Calculated properties

Nb3TeBr7 (P3m1), on the lattice of Nb3TeI7; TASK (remark: doubtful); hole conductivity effective mass (directional harmonic mean) 2.662 mₑ
C₁₄H₁₂N₂O₄ (P1̄); PBEsol+D3(BJ) (remark: doubtful); hole conductivity effective mass (directional harmonic mean) 5.326 mₑ
Rb₂MoOCl₅ (I4mm); DFT (LDA) (remark: doubtful: the gap is so narrow that the bands may be inverted); hole conductivity effective mass (directional harmonic mean) 2.178 mₑ
GeSi7 (Cm), -1.6% biaxial strain in the (010) plane; DFT (LDA) (remark: doubtful: the gap is so narrow that the bands may be inverted); hole conductivity effective mass (directional harmonic mean) 0.221 mₑ
Rb₂PdSSe (Cm); DFT-PBEsol (remark: doubtful); hole conductivity effective mass (directional harmonic mean) 1.455 mₑ
1T-HfSe2 (P-3m1), -1.5% uniaxial strain along [0001]; optB88-vdW; hole conductivity effective mass (directional harmonic mean) 0.417 mₑ; strain energy 0.743 meV atom⁻¹; uniaxial stress (tension positive) -0.643 GPa
YGeNO₂ (Imma); DFT-PBEsol; hole conductivity effective mass (directional harmonic mean) 0.724 mₑ
CdAg2C2O6 (P-3); DFT-r2SCAN (remark: doubtful); hole conductivity effective mass (directional harmonic mean) 1.946 mₑ
C₈H₈N₁₈O₈ (P1̄), -1% biaxial strain in the (001) plane; rVV10; hole conductivity effective mass (directional harmonic mean) 4.991 mₑ; strain energy 0.264 meV atom⁻¹; mean in-plane stress σ∥ (positive = tensile) -0.407 GPa
Mg₅HgS₄Se₂ (P3m1); DFT-r2SCAN; hole conductivity effective mass (directional harmonic mean) 0.526 mₑ; median ħω of optical transitions 6.800 eV
C6Br4O6Ru2 (C2/m), +1.2% shear strain between [100] and [010]; r2SCAN+D3(BJ) (remark: doubtful); hole conductivity effective mass (directional harmonic mean) 5.346 mₑ
LiAuAl2Se4 (I-42m); DFT-r2SCAN (remark: doubtful); hole conductivity effective mass (directional harmonic mean) 0.942 mₑ